First-principles data

Task: estimate the transition-state theory with Eckart tunneling on PBE0-D3(BJ)//ωB97X-D3(BJ) result for the homogeneous gas-phase protolytic reaction between Ta(CH3O)Br4 and CH3OH producing Ta(CH3O)2Br3 and HBr (remark: the same calculation in ωB97M-V missed its lab check on rates; overstated, as the saddle lies below the reactants).
Answer: log10 of the rate constant in cm³ molecule⁻¹ s⁻¹ (100 °C, high-pressure limit) -14.0, log10 of the rate constant in cm³ molecule⁻¹ s⁻¹ (200 °C, high-pressure limit) -14.2, log10 of the rate constant in cm³ molecule⁻¹ s⁻¹ (300 °C, high-pressure limit) -14.3 and log10 of the rate constant in cm³ molecule⁻¹ s⁻¹ (400 °C, high-pressure limit) -14.3

Task: estimate the transition-state theory with Eckart tunneling on r2SCAN-D4//ωB97X-D3(BJ) result for the gas-phase abstraction SiH(N(CH3)2)3 + CH3 → Si(N(CH3)2)3 + CH4.
Answer: log10 of the rate constant in cm³ molecule⁻¹ s⁻¹ (100 °C, high-pressure limit) -15.5, log10 of the rate constant in cm³ molecule⁻¹ s⁻¹ (200 °C, high-pressure limit) -14.9, log10 of the rate constant in cm³ molecule⁻¹ s⁻¹ (300 °C, high-pressure limit) -14.5 and log10 of the rate constant in cm³ molecule⁻¹ s⁻¹ (400 °C, high-pressure limit) -14.1

Task: estimate the transition-state theory with Eckart tunneling on PBE0-D3(BJ)//ωB97X-D3(BJ) result for the homogeneous gas-phase protolytic reaction between NbF5 and HBr producing NbBrF4 and HF (remark: the same calculation in ωB97M-V missed its lab check on rates).
Answer: log10 of the rate constant in cm³ molecule⁻¹ s⁻¹ (100 °C, high-pressure limit) -16.9, log10 of the rate constant in cm³ molecule⁻¹ s⁻¹ (200 °C, high-pressure limit) -16.1, log10 of the rate constant in cm³ molecule⁻¹ s⁻¹ (300 °C, high-pressure limit) -15.5 and log10 of the rate constant in cm³ molecule⁻¹ s⁻¹ (400 °C, high-pressure limit) -15.1

Q: What does transition-state theory with Eckart tunneling on PBE0-D3(BJ)//ωB97X-D3(BJ) give for the gas-phase formation of PtH2(CO)2 and BH2CH3 from PtH(CH3)(CO)2 and BH3 via ligand exchange (remark: not checked against measurements; overstated, as the saddle lies below the reactants)?
A: The log10 of the rate constant in cm³ molecule⁻¹ s⁻¹ (100 °C, high-pressure limit) is -13.0, the log10 of the rate constant in cm³ molecule⁻¹ s⁻¹ (200 °C, high-pressure limit) is -13.1, the log10 of the rate constant in cm³ molecule⁻¹ s⁻¹ (300 °C, high-pressure limit) is -13.2 and the log10 of the rate constant in cm³ molecule⁻¹ s⁻¹ (400 °C, high-pressure limit) is -13.2.

Q: What does transition-state theory with Eckart tunneling on ωB97M-V//ωB97X-D3(BJ) give for the gas-phase formation of PtClF(CO)2 and SiClF3 from PtCl2(CO)2 and SiF4 via ligand exchange (remark: not checked against measurements)?
A: The log10 of the rate constant in cm³ molecule⁻¹ s⁻¹ (100 °C, high-pressure limit) is -32.8, the log10 of the rate constant in cm³ molecule⁻¹ s⁻¹ (200 °C, high-pressure limit) is -29.0, the log10 of the rate constant in cm³ molecule⁻¹ s⁻¹ (300 °C, high-pressure limit) is -26.5 and the log10 of the rate constant in cm³ molecule⁻¹ s⁻¹ (400 °C, high-pressure limit) is -24.7.

Task: estimate the transition-state theory with Eckart tunneling on r2SCAN-D4//ωB97X-D3(BJ) result for the gas-phase ligand-exchange reaction Ga(C2H5)3 + SiH3N(CH3)2 → Ga(N(CH3)2)(C2H5)2 + SiH3CH2CH3 (remark: not checked against measurements).
Answer: log10 of the rate constant in cm³ molecule⁻¹ s⁻¹ (100 °C, high-pressure limit) -24.0, log10 of the rate constant in cm³ molecule⁻¹ s⁻¹ (200 °C, high-pressure limit) -22.5, log10 of the rate constant in cm³ molecule⁻¹ s⁻¹ (300 °C, high-pressure limit) -21.4 and log10 of the rate constant in cm³ molecule⁻¹ s⁻¹ (400 °C, high-pressure limit) -20.7

Q: What does transition-state theory with Eckart tunneling on PBE0-D3(BJ)//ωB97X-D3(BJ) give for the homogeneous gas-phase protolytic reaction between MoBr4 and HCl producing MoBr3Cl and HBr (remark: the same calculation in ωB97M-V missed its lab check on rates; part of the path wasn't followed, so the barrier may be higher)?
A: The log10 of the rate constant in cm³ molecule⁻¹ s⁻¹ (100 °C, high-pressure limit) is -20.7, the log10 of the rate constant in cm³ molecule⁻¹ s⁻¹ (200 °C, high-pressure limit) is -18.9, the log10 of the rate constant in cm³ molecule⁻¹ s⁻¹ (300 °C, high-pressure limit) is -17.6 and the log10 of the rate constant in cm³ molecule⁻¹ s⁻¹ (400 °C, high-pressure limit) is -16.7.

Q: What does transition-state theory with Eckart tunneling on PBE0-D3(BJ)//ωB97X-D3(BJ) give for the gas-phase ligand exchange SiH2Cl2 + SiH4 → SiH3Cl + SiH3Cl (remark: not checked against measurements)?
A: The log10 of the rate constant in cm³ molecule⁻¹ s⁻¹ (100 °C, high-pressure limit) is -35.6, the log10 of the rate constant in cm³ molecule⁻¹ s⁻¹ (200 °C, high-pressure limit) is -30.7, the log10 of the rate constant in cm³ molecule⁻¹ s⁻¹ (300 °C, high-pressure limit) is -27.5 and the log10 of the rate constant in cm³ molecule⁻¹ s⁻¹ (400 °C, high-pressure limit) is -25.2.

Task: estimate the transition-state theory with Eckart tunneling on r2SCAN-D4//ωB97X-D3(BJ) result for the gas-phase protolysis Ru(CH3)Cp(CO)2 + N2H4 → Ru(NH2NH)(CH3)(CO)2 + CpH (remark: the same calculation in ωB97M-V missed its lab check on rates).
Answer: log10 of the rate constant in cm³ molecule⁻¹ s⁻¹ (100 °C, high-pressure limit) -25.5, log10 of the rate constant in cm³ molecule⁻¹ s⁻¹ (200 °C, high-pressure limit) -22.6, log10 of the rate constant in cm³ molecule⁻¹ s⁻¹ (300 °C, high-pressure limit) -21.2 and log10 of the rate constant in cm³ molecule⁻¹ s⁻¹ (400 °C, high-pressure limit) -20.2

Task: estimate the transition-state theory with Eckart tunneling on PBE0-D3(BJ)//ωB97X-D3(BJ) result for the gas-phase reaction Ru(acac)2(CO) + SiH3OH → RuH(OSiH3)(acac)2(CO) (second reactant: a molecular model of a lone silanol, in its smallest model; surface modeled: silica; acac: acetylacetonate) (remark: not checked against measurements).
Answer: log10 of the rate constant in cm³ molecule⁻¹ s⁻¹ (100 °C, high-pressure limit) -32.5, log10 of the rate constant in cm³ molecule⁻¹ s⁻¹ (200 °C, high-pressure limit) -28.9, log10 of the rate constant in cm³ molecule⁻¹ s⁻¹ (300 °C, high-pressure limit) -26.5 and log10 of the rate constant in cm³ molecule⁻¹ s⁻¹ (400 °C, high-pressure limit) -24.8

Task: estimate the transition-state theory with Eckart tunneling on r2SCAN-D4//ωB97X-D3(BJ) result for the gas-phase reaction of MoF5 with HN(CH3)2 to form Mo(N(CH3)2)F4 by proton transfer and HF elimination (remark: the same calculation in ωB97M-V missed its lab check on rates; overstated, as the saddle lies below the reactants).
Answer: log10 of the rate constant in cm³ molecule⁻¹ s⁻¹ (100 °C, high-pressure limit) -12.6, log10 of the rate constant in cm³ molecule⁻¹ s⁻¹ (200 °C, high-pressure limit) -13.1, log10 of the rate constant in cm³ molecule⁻¹ s⁻¹ (300 °C, high-pressure limit) -13.3 and log10 of the rate constant in cm³ molecule⁻¹ s⁻¹ (400 °C, high-pressure limit) -13.5

Q: What does transition-state theory with Eckart tunneling on r2SCAN-D4//ωB97X-D3(BJ) give for the gas-phase reaction HfCpCl3 + cyclo[OSiH2OSiH2OSiH2OSiH2] → Hf(OSiH2OSiH2OSiH2OSiH2(cyclo[CHCHCHCHCH]))Cl3 (second reactant: a molecular model of a siloxane ring of four Si; surface modeled: silica) (remark: not checked against measurements; another of the model's groups binds in the highest saddle, which may lie too low)?
A: The log10 of the rate constant in cm³ molecule⁻¹ s⁻¹ (100 °C, high-pressure limit) is -39.2, the log10 of the rate constant in cm³ molecule⁻¹ s⁻¹ (200 °C, high-pressure limit) is -34.5, the log10 of the rate constant in cm³ molecule⁻¹ s⁻¹ (300 °C, high-pressure limit) is -31.4 and the log10 of the rate constant in cm³ molecule⁻¹ s⁻¹ (400 °C, high-pressure limit) is -29.1.

Task: estimate the transition-state theory with Eckart tunneling on PBE0-D3(BJ)//ωB97X-D3(BJ) result for the homogeneous gas-phase protolytic reaction between NbCl5 and PH3 producing Nb(PH2)Cl4 and HCl (remark: the same calculation in ωB97M-V missed its lab check on rates).
Answer: log10 of the rate constant in cm³ molecule⁻¹ s⁻¹ (100 °C, high-pressure limit) -23.1, log10 of the rate constant in cm³ molecule⁻¹ s⁻¹ (200 °C, high-pressure limit) -21.0, log10 of the rate constant in cm³ molecule⁻¹ s⁻¹ (300 °C, high-pressure limit) -19.6 and log10 of the rate constant in cm³ molecule⁻¹ s⁻¹ (400 °C, high-pressure limit) -18.6

Task: estimate the transition-state theory with Eckart tunneling on PBE0-D3(BJ)//ωB97X-D3(BJ) result for the abstraction reaction Al(CH3)2Cl + O → Al(CH2)(CH3)Cl + OH in the gas phase (remark: in ωB97M-V at 300 °C it's limited by collisions, so only an upper bound; overstated, as the saddle lies below the reactants; the pair may be trapped as a complex).
Answer: log10 of the rate constant in cm³ molecule⁻¹ s⁻¹ (100 °C, high-pressure limit) -9.2, log10 of the rate constant in cm³ molecule⁻¹ s⁻¹ (200 °C, high-pressure limit) -9.2, log10 of the rate constant in cm³ molecule⁻¹ s⁻¹ (300 °C, high-pressure limit) -9.1 and log10 of the rate constant in cm³ molecule⁻¹ s⁻¹ (400 °C, high-pressure limit) -9.1

Q: What does transition-state theory with Eckart tunneling on PW6B95-D3(BJ)//ωB97X-D3(BJ) give for the homogeneous gas-phase protolytic reaction between MoO2Cl2 and HBr producing MoO2BrCl and HCl (remark: the same calculation in ωB97M-V missed its lab check on rates)?
A: The log10 of the rate constant in cm³ molecule⁻¹ s⁻¹ (100 °C, high-pressure limit) is -20.9, the log10 of the rate constant in cm³ molecule⁻¹ s⁻¹ (200 °C, high-pressure limit) is -19.3, the log10 of the rate constant in cm³ molecule⁻¹ s⁻¹ (300 °C, high-pressure limit) is -18.2 and the log10 of the rate constant in cm³ molecule⁻¹ s⁻¹ (400 °C, high-pressure limit) is -17.4.

Q: What does transition-state theory with Eckart tunneling on PW6B95-D3(BJ)//ωB97X-D3(BJ) give for the gas-phase protolysis Pt(MeCp)(CH3)(NH2)2 + NH3 → Pt(MeCp)(NH2)3 + CH4 (remark: the same calculation in ωB97M-V missed its lab check on rates)?
A: The log10 of the rate constant in cm³ molecule⁻¹ s⁻¹ (100 °C, high-pressure limit) is -41.7, the log10 of the rate constant in cm³ molecule⁻¹ s⁻¹ (200 °C, high-pressure limit) is -36.1, the log10 of the rate constant in cm³ molecule⁻¹ s⁻¹ (300 °C, high-pressure limit) is -32.3 and the log10 of the rate constant in cm³ molecule⁻¹ s⁻¹ (400 °C, high-pressure limit) is -29.6.